formula	space group	method	remark	result
CsInP	C2/m	r²SCAN+rVV10	-	volume 32.7 A^3/atom
Cs₂AgPtO₄	Amm2	r2SCAN meta-GGA	-	calculated bandgap energy 0.18 eV
Bi₃CuS₅	C2/m	r2SCAN meta-GGA	-	occupied S 3p band centre relative to the VBM -3.37 eV
LaNiSiH	P4/nmm	r2SCAN meta-GGA	-	per-atom electron population of the occupied Si(3p) states 3.0; band center ε_3p − EF of occupied Si states -3.00 eV; per-atom electron population of the occupied H(1s) states 1.1; band center ε_1s − EF of occupied H states -4.07 eV
Tl₄CePu₃S₈	R3̄m	r²SCAN+rVV10	-	magnetization 0.43 T
Ba₃(CN₂)₂	Immm	r2SCAN meta-GGA	-	calculated bandgap energy 0.00 eV
ScZrCu₂Sn₂	P3m1	r2SCAN meta-GGA	metallic, and in good metals electrons carry most of the heat	bulk-to-shear modulus ratio 1.57; longitudinal speed of sound 5.05 km s⁻¹; transverse wave speed cT 2.96 km s⁻¹; mean sound velocity vm 3.28 km s⁻¹; ΘD 367 K; amorphous limit of the lattice thermal conductivity 0.86 W/mK
KPuO₂(NO₃)₃	C2/c	r²SCAN shifted to the HSE06 gap	-	index of refraction at 32° to the a-axis for a wavelength of 589 nm 1.63; refractive index n for 589 nm light polarised at 58° to the c axis 1.77; refractive index along the b axis at 589 nm 1.78
La₂PdPtO₆	C2/m	r2SCAN meta-GGA	-	elastic stiffness C11 194 GPa; elastic stiffness C12 96.8 GPa; elastic stiffness C13 108 GPa; elastic stiffness C22 239 GPa; elastic stiffness C23 171 GPa; elastic stiffness C33 276 GPa
RhIrTe₄	P2/m	r²SCAN+rVV10	-	compression modulus 61 GPa
Sc₃Fe₈Al	R3m	r2SCAN meta-GGA	-	density of states at the Fermi energy 0.56 per eV per atom
Na₃LiU₂S₆	C2/m	r2SCAN meta-GGA	-	unscreened plasma frequency 0.40 eV; square root of the mean-square Fermi velocity 1.02 ×10⁵ m/s; resistivity–mean free path product (ρλ) 336 ×10⁻¹⁶ Ω m²; smallest intraband plasma frequency 0.13 eV; maximum plasma energy ħω_p 0.52 eV; product of bulk resistivity and mean free path (ρ0λ) along the optimal axis 203 ×10⁻¹⁶ Ω m²